{"formula": "trigonal In2AuNi2", "sg": "P3m1", "xc": "LDA", "calculated band gap [eV]": 0.0}